DFT results

Task: estimate the HSE06 hybrid DFT result for In1 Sb1 Sn1 (#216).
Answer: formation energy per atom 0.24 eV/atom

Task: estimate the r2SCAN meta-GGA result for ordered BaMg₂Zn₀.₅Cd₀.₅Ni (#99).
Answer: formation energy per atom -0.05 eV/atom

Q: What does PET-OMat-S (machine-learned potential) give for Ni1 Ta5 W4 (#123)?
A: The formation energy per atom is -0.09 eV/atom.

Q: What does MACE-MPA-0 (machine-learned potential) give for Re2 Ta1 Te8 W1 (#44) (remark: doubtful: it includes the strain energy of another functional's geometry)?
A: The formation energy per atom is 0.00 eV/atom.

Q: What does rev-vdW-DF2 give for S1 Se2 Sn1 Te1 W1 (#156)?
A: The formation energy per atom is -0.18 eV/atom.

Task: estimate the SCAN result for Ag1 Cu1 Ta1 (#129) (remark: doubtful: it includes the strain energy of another functional's geometry).
Answer: formation energy per atom 0.07 eV/atom

Task: estimate the r2SCAN meta-GGA result for Cs3ClBr2 (P-3m1).
Answer: formation energy per atom -2.16 eV/atom

Task: estimate the r2SCAN meta-GGA result for As2 Ca1 Co2 (#139).
Answer: formation energy per atom -0.62 eV/atom

Q: What does r2SCAN+rVV10 give for Al1 Ga1 N3 Sc1 (#156)?
A: The formation energy per atom is -1.32 eV/atom.

Task: estimate the rev-vdW-DF2 result for ordered Hf₀.₅Zr₀.₅S₀.₅Te₀.₅Se (#6).
Answer: formation energy per atom -1.32 eV/atom

Q: What does WC give for Al1 Cr3 (#223)?
A: The formation energy per atom is -0.08 eV/atom.

Task: estimate the DFT (PBEsol) result for Co1 Fe2 Pt3 (#65).
Answer: formation energy per atom -0.16 eV/atom

Task: estimate the SevenNet-0 (machine-learned potential) result for Cl6 Cs1 In1 Zn1 (#149).
Answer: formation energy per atom -1.43 eV/atom

Task: estimate the HSE06 hybrid DFT result for Hf1 Pd6 Zn1 (#123) (remark: doubtful: it includes the strain energy of another functional's geometry).
Answer: formation energy per atom -0.75 eV/atom

Q: What does SevenNet-l3i5 (machine-learned potential) give for Au4 Rh1 Sc5 (#123)?
A: The formation energy per atom is -0.86 eV/atom.

Task: estimate the r2SCAN meta-GGA result for ordered Al₀.₂₅In₀.₁₂₅Ga₀.₆₂₅As₀.₈₇₅Sb₀.₁₂₅ (#6).
Answer: formation energy per atom -0.41 eV/atom